Computed values

In the lab, ZnFeF5(H2O)2 (phase not stated) shows a Curie-Weiss temperature of -182 K (powder, Curie-Weiss fit 200-300 K, magnetic susceptibility). Within r2SCAN+U, ZnFeF5·2H2O (Imma) is found to have a mean-field ordering temperature of 168 K, an asymptotic Curie temperature of -172 K, a spin-wave bandwidth of 17 meV, a maximum magnon propagation speed of 9.7 km/s and a magnon velocity (minimum) of 1.4 km/s.
orthorhombic Cs2VTe3 (Cmcm, orthorhombic) was studied in r2SCAN+rVV10, where its mean-field ordering temperature equals 250 K, its asymptotic Curie temperature equals 250 K and its spin-wave bandwidth equals 288 meV.
Within r2SCAN+U, Ba2VO(PO4)2 (C2/c) is found to have a mean-field ordering temperature of 1.6 K and an asymptotic Curie temperature of 1.6 K.
Within r2SCAN+U, Gd2V2O7 (C2) is found to have a mean-field ordering temperature of 271 K, an asymptotic Curie temperature of -0.33 K and a spin-wave bandwidth of 282 meV.